Ba4N2I [R-3m, No. 166] / r2SCAN+rVV10 / volume per atom: 33.0 A^3/atom